Calculations on Mg8Fe3Sn intermetallic (space group #185) with PBE yield a unit-cell parameter a of 7.905 Å and a cell parameter along the c axis of 8.647 Å.
With PBEsol, we obtain for ZrTa7C8 (space group I4/mmm) a unit-cell parameter a of 4.472 Å, a cell parameter along the c axis of 17.84 Å, a ρ_calc of 13.53 g cm⁻³, a mean NN distance of 2.217 Å, a shortest Ta–neighbor distance in the first coordination shell of 2.200 Å and a longest Ta–X distance (X = first-shell neighbor) of 2.243 Å.